Computed values

## Cu (space group Fm-3m), adsorbed atomic N on the (111) surface, unreconstructed, with the B step (close-packed, with a triangular microfacet), on the vicinal (332) surface with terraces 11.7 Å wide, one N per 7.6 Å of step, with N at the step, bonded to 1 Cu of the step's foot, 2 Cu of the step's edge and 2 Cu of the terrace
RPBE on rescaled PBEsol geometries results
remark: not checked against measurements
energy relative to the most stable terrace site: -0.09 eV